Simulation summary

compound, space group, case, functional, result
monoclinic As2Se3, P2_1/c, Cr_{i} defect, r²SCAN+rVV10, "closest chromium–selenium distance, charge state +3 2.54 angstrom; closest chromium–selenium distance, charge state +2 2.57 angstrom; closest chromium–selenium distance, charge state -1 2.46 angstrom; closest chromium–selenium distance, charge state -2 2.45 angstrom; closest chromium–selenium distance, charge state -3 2.45 angstrom"
MgZn7Se8, F-43m, "Cr_{i} defect, an ordered alloy", hybrid DFT (HSE06), "closest chromium–selenium distance, charge state +2 2.67 angstrom; closest chromium–selenium distance, charge state +1 2.56 angstrom"